Calculated properties

Compound; Symmetry; Case; expt.; Functional; Remark; Result
BiSbSe2I2; P2_1/m; -; -; PET-OMat-S+D3(BJ) (machine-learned potential); -; bulk modulus 20 GPa
Ba2LaTaO6; C2/m; (010) surface, 9.1 Å film; -; HSE06@PBE; -; ionization energy 6.2 eV
Na4SeSO8; F222; neutral Na self-interstitial (Na_i), 28-atom supercell; -; r²SCAN; -; "net spin moment of the cell 1 μB; largest spin moment on one atom 0.289 μB"
monoclinic InGaO3; C2/m; (0 0 1) surface, 5.9 Å thick film; bulk InGaO3 (β-Ga2O3 type, C2/m): band gap = 3.3 eV (approximate); GGA-PBEsol; -; theoretical band gap 0.8 eV
CuO; P4_2/mmc; (1 0 1) surface, 5.0 Å thick film; CuO (C2/c): work function = 5.34 eV (photoelectric threshold of semiconductor, surface possibly not fully clean); r²SCAN; -; work function 5.6 eV
RhWO2S2; Cmmm; (0 1 0) surface, 8.0 Å thick film; -; GGA-PBEsol; -; "mean distance to the nearest neighbour 2.102 Å; distance between the film's outermost nuclei 7.534 Å; shortest distance between two atoms 2.034 Å"
PdSeS; P2_12_12_1; (1 0 0) surface, 8.4 Å thick film; -; HSE; doubtful: the step to a band edge, which was taken from another method's bands, may not hold here; ionization energy 5.4 eV
LiNbO3; C2/c; (0 0 1) surface, 4.9 Å thick film; bulk LiNbO3 (R3c): smallest direct gap = 3.8 eV (single crystal, optical absorption); HSEsol; -; theoretical smallest direct gap 4.611 eV
CoCu; P-6m2; -; -; GGA-PBE; -; magnetic moment 0.8 μB per atom
GaAlAsSb; R3m; (11-20) surface, 12.6 Å thick film; -; rSCAN; -; ionization energy 5.1 eV
CrB-type CaSi; Cmcm; (001) surface, 9.7 Å film; -; WC; doubtful: it includes the strain energy of another functional's geometry; surface energy 0.9 J/m²
Ba2NbTiO6; P4/mmm; Ta replacing Ti (TaTi), 1 of 4 replaced; -; GGA-PBEsol; -; density of states within about 0.4 eV of the Fermi level 0.219 states/eV per atom
Ru2IrNi2Al5; P4mm; (110) surface, 4.2 Å film; -; GGA-PBE; doubtful: it includes the strain energy of another functional's geometry; surface energy 2.0 J/m²
AlCu; -; (11-20)-oriented slab, around 8 angstroms thick, outermost aluminum swapped out for cobalt; -; GGA-PBEsol; -; work function 4.7 eV
malayaite (CaSnSiO5); -; Ge replacing Sn (GeSn), 1 of 4 replaced; -; GGA-PBE; -; "lattice constant a 6.749 Å; lattice constant b 8.929 Å; lattice constant c 7.163 Å; mean distance from the doped site to its 6 nearest neighbours 1.945 Å; change in volume per atom -2.995 %"
Y2AlSi2; Immm; Ga replacing Si (GaSi), doped with 16.7% gallium; -; r2SCAN+rVV10; -; density of states within about 0.4 eV of the Fermi level 0.465 states/eV per atom
FeCoNi; I4mm; (1 1 0) surface, 3.5 Å thick film; -; GGA-PBEsol; -; "mean distance to the nearest neighbour 2.356 Å; distance between the film's outermost nuclei 1.737 Å; shortest distance between two atoms 2.304 Å"
HgZn3Se2Te2; Pmm2; neutral Zn-on-Hg antisite, 32-atom cell; -; PBE+D3; -; "theoretical widest gap near the Fermi level 0.442 eV; theoretical gap between filled and empty levels 0.442 eV"
Be3Zn3S4Se2; Cm; -; -; GGA-PBE; -; volume 18 Å³ per atom
alpha-Sr2VO4; I4/mmm; -; -; GGA-PBEsol; -; "density of states within about 0.2 eV of the Fermi level 0.333 states/eV per atom; spin polarisation near the Fermi level 82.91 %; largest spin moment on one atom 0.683 μB"
Sn6Ge3PbSi2; C2; (1 0 0) surface, 13.3 Å thick film; -; GGA-PBE; -; density of states within about 0.2 eV of the Fermi level 0.216 states/eV per atom
cubic RbBH4; F-43m; (001) surface, 17.4 Å film; -; GGA-PBE; -; electron affinity 0.9 eV
PtSeTe; P-3m1; -; -; PBE+D3(BJ); doubtful; density of states within about 0.4 eV of the Fermi level 0.359 states/eV per atom
Ga2AlAsN2; Pm; -; -; PW91; doubtful: the cells may differ in a second way, such as a distortion that only some of them made, so their differences needn't come from the stated change; density of states within about 0.4 eV of the Fermi level 0.100 states/eV per atom